Calculated properties

r²SCAN+rVV10 run on trigonal Mg3SeS2 (space group P-3m1, trigonal) finished: density = 3.26 g/cm³, energy above competing phases = 12 meV/atom, cohesive energy = 3.99 eV/atom
HSE06 run on orthorhombic Zn2GaO2N (space group Cmc2_1, orthorhombic) finished: computed band gap = 2.64 eV
r²SCAN+U+rVV10 run on Li4Ni3Sn(PO4)4 (space group Pm) finished: computed least direct gap = 2.28 eV, computed band gap with spin-orbit coupling = 2.20 eV
HSE06 run on SrAlSiN3 (space group Cc) finished: net moment = 0.00 μB/atom
r²SCAN+rVV10 run on tetragonal MgCdSn2P4(001) surface (space group I-4, tetragonal) (remark: may be polar) finished: surface energy = 1.00 J/m2
r2SCAN run on tetragonal VRu4Si3(100) surface (space group P4/mmm, tetragonal) finished: adsorption energy of H by r2SCAN = -0.74 eV, adsorption energy of OOH by r2SCAN = 2.363 eV, adsorption energy of H less that of OOH by r2SCAN = -3.11 eV
DD-r²SCANH with spin-orbit coupling run on pyrochlore Y2Ge2O7 (space group Fd-3m, cubic) finished: computed band gap = 6.39 eV
r²SCAN+rVV10 run on cubic Zn3BeSe4 (space group P-43m, cubic) finished: energy of formation = -0.84 eV/atom